Formula  Space group  Case  Functional  Remark  Result
the gas-phase dissociation NiH(dmap) → NiH + dmap  -  dmap: 1-dimethylamino-2-propoxo  B2GP-PLYP-D3(BJ)//ωB97X-D3(BJ)  not checked against measurements; spin-contaminated  bond dissociation energy (BDE) at 0 K 4.23 eV
hexagonal Ti5Si3  P63/mcm  silver impurity atoms dissolved, rich limits set by the pure elements or spontaneous vacancies, ignoring other compounds  PBEsol on r2SCAN geometries  not checked against measurements  equilibrium Ea for interstitial diffusion from the ground-state site, Ti-rich 1.84 eV; equilibrium Ea for interstitial diffusion from the ground-state site, Si-rich 2.10 eV
a free-standing (-101) film of 8 cation layers cut from monoclinic (P21/c) HfO2  -  with 3 H2O taken up on each face per 35 Å² cell  r2SCAN+rVV10  not checked against measurements; sensitive to the arrangement of H  Δd_7,8/d_bulk (cation layers counted from the higher-vacuum-level face) 3.5 %
initially bare wurtzite ZnO(10-10), after adsorbing 11.9 H per nm²  -  1.34 nm² cell  r2SCAN+rVV10  -  Q_Bader (mean, before modification) of surface O that ends up bonded to 1 added H -1.24 e; post-modification mean Bader charge of surface O bound to 1 added H -1.26 e; average backbond length to Zn before the modification for surface O bound to 1 of the added H (intact backbonds only) 1.885 angstrom; mean bond distance from surface O carrying 1 added H to its back-bonded Zn neighbors, intact bonds, after modification 2.044 angstrom
rutile-type TiO2 with 1 Nd on the Ti sublattice and 1 F on the O sublattice per 8-formula-unit cell  -  lowest arrangement found, stress-free, space group P1, the ideal rutile cell's axes a ≤ b, single domain at 0 K and fixed strain  LDA  the same calculation in r2SCAN+rVV10 missed its lab check; the rutile cell is partly reconstructed; the cell is polar, so this may be a frozen ferroelectric's response; undoped rutile TiO2 comes out much too soft  average total (electronic + ionic) dielectric constant 34.6; total (electronic + ionic) dielectric constant along a 29.9; static permittivity in the b direction 30.1; static εr along c 43.8
CH2CHI_ads on rhodium (111)  -  -  RPBE//rev-vdW-DF2  the same calculation in rev-vdW-DF2 missed its lab check; some starts fell apart, so it may be short-lived  Ead (negative = bound) -0.79 eV; formation energy (gas-phase references: CH4, HI, H2) 2.25 eV
orthorhombic ZrMoGe  Pnma  r2SCAN structure, axes b < a < c  r2SCAN + SOC  -  ρ₀λ product along a (constant mean free path approximation) 19.4 ×10⁻¹⁶ Ω m²; (ρ₀λ)_b, constant mean free path 30.7 ×10⁻¹⁶ Ω m²; resistivity–mean free path product for transport along c, constant-λ approximation 22.3 ×10⁻¹⁶ Ω m²; resistivity scaling figure of merit ρλ (constant-λ approximation, from orientation-averaged σ) 23.3 ×10⁻¹⁶ Ω m²
neutral He atom interacting with a neutral Ru atom in vacuum  -  lowest electronic state found, the interaction energy over the bare nuclei's repulsion  scalar-relativistic r2SCAN  not checked against measurements  Coulomb screening factor for atoms 0.07 Å apart 0.572; Coulomb screening factor for atoms 0.1 Å apart 0.476; Coulomb screening factor for atoms 0.125 Å apart 0.411; Coulomb screening factor for atoms 0.15 Å apart 0.357; Coulomb screening factor for atoms 0.2 Å apart 0.279; Coulomb screening factor for atoms 0.25 Å apart 0.227
Ge(100)-(2×1), with one Cl on each dimer atom  -  band of the Ge-Cl stretch of Cl bonded to Ge (mixed with the motion of the slab's own bonds; 8 modes per cell), 1.3 nm² cell  r2SCAN+rVV10  -  mean length of the bonds involved in the stretch 2.152 angstrom; interatomic force constant along the bond axis, from the Cartesian Hessian 13.6 eV/Å²
α-quartz GeO2  P3121  oxygen-site chlorine (Cl_O)  DD-RSH-CAM  the host's gap may be too wide; this method missed its lab check  ε(-1/+1) − Ev 6.69 eV; Ec − ε(-1/+1) 1.97 eV
gas-phase ion-pair formation e⁻ + Sn(nBu)Cl3 → Sn(nBu)Cl2⁺ + Cl⁻ + e⁻  -  -  ωB97M-V//ωB97X-D3(BJ)  not checked against measurements  0 K thermochemical threshold energy 7.48 eV
adsorbed cyclo-CH(SiCl2)CHCHCHCH on the Si-terminated (210) surface of HfSi (indexed with b < c < a)  -  -  r2SCAN+rVV10//rev-vdW-DF2  the same calculation in rev-vdW-DF2 missed its lab check  E_f (vs. HCl(g), SiH4(g), CH4(g), H2(g)) 2.71 eV
clean amorphous InGaZnO4  -  C atom (bonded to 2 H, O and C) of intact adsorbed EtOH, coverage 0.86 per nm²  PBEsol ΔSCF on r2SCAN+rVV10 geometries  not checked against measurements; one small patch, and a learned potential made the glass  core-level C 1s binding-energy shift (relative to C bonded to 2 H, O and C in gaseous EtOH) 0.22 eV
(110) facet of NiAl, Al/Ni-terminated, with adsorbed NH2  -  0.94 nm² cell  rev-vdW-DF2  not checked against measurements; the surface itself rearranges; at best metastable in rev-vdW-DF2; may be far too high, as forms that rebuild the surface were set aside  E_form per adsorbate (mean, 13.8 nm⁻², reference states NH3(g), H2(g)) 0.07 eV
amorphous sp²-bonded BN  -  one Ar atom, at one cell's bottleneck, centred 2.09 Å from the nearest atom of the undisturbed glass, closest contact Ar to B 2.32 Å, at the transition state  r2SCAN+rVV10  the glass is a bond-switching model; bonds of the glass change; counted from a lower form of the glass; one of the path's saddles is unconfirmed, so the barrier may be too low  highest harmonic frequency of the guest (host atoms fixed) 370 cm⁻¹; 2nd highest harmonic frequency of the guest (host atoms fixed) 220 cm⁻¹
Sc-doped polar orthorhombic HfO2 (Pca2₁) with Sc on 6.25% of cation sites and charge-compensating vacancies on 1.56% of O sites  -  (001) film at -3% biaxial strain, one quasi-random Hf30Sc2O63 cell, uniform polarization reversal with the polar and spacer layers swapping roles  PBEsol  the same calculation in r2SCAN+rVV10 missed its lab check; real films switch at far lower fields  intrinsic coercive field from the maximum slope of the switching path, forward 15.1 MV/cm; intrinsic coercive field from max. dE/dP along the path, backward switching 14.1 MV/cm